{"formula": "tetragonal HfTiNbPd", "sg": "#99", "xc": "r2SCAN+D3(BJ)-ATM", "D(E) averaged from about 0.2 eV below to about 0.2 eV above E_F [states/eV per atom]": 0.831, "mean Fermi speed [10⁵ m/s]": 4.026}
{"formula": "(110)-oriented tetragonal Sc5AuAl4 surface", "sg": "#123", "case": "4.8 Å film", "xc": "GGA-PBEsol", "surface energy per unit area [J m-2]": 1.4}
{"formula": "rhombohedral BaRh2Sb", "sg": "#166", "xc": "r²SCAN", "D(E) averaged from about 0.2 eV below to about 0.2 eV above E_F [states/eV per atom]": 0.403, "mean Fermi speed [10⁵ m/s]": 4.307}
{"formula": "(100)-oriented tetragonal Hf8Si surface", "sg": "#139", "case": "18.6 Å film", "xc": "HSE", "calculated band-gap energy [eV]": 0.0}
{"formula": "monoclinic CdZn3STe3", "sg": "#6", "case": "neutral point defect Va_{Cd} (next to 1 S and 3 Te), 32-atom cell, from the pure elements", "xc": "r2SCAN+D3(BJ)", "formation enthalpy [eV]": 2.6}
{"formula": "(100)-oriented tetragonal Sc2Zn surface", "sg": "#139", "case": "4.9 Å film", "xc": "HSE", "remark": "doubtful: it includes the strain energy of another functional's geometry", "surface energy per unit area [J m-2]": 1.4}
{"formula": "trigonal In3GaAl4N8", "sg": "#156", "case": "neutral point defect Li_{i}, 48-atom cell", "xc": "r²SCAN", "maximum change in position of a host atom [angstrom]": 0.144}
{"formula": "monoclinic Mg5HgO6", "sg": "#12", "xc": "LDA", "remark": "doubtful: it includes the strain energy of another functional's geometry", "ΔE_mix vs. P3221 HgO and P3221 MgO [meV/atom]": 62.47}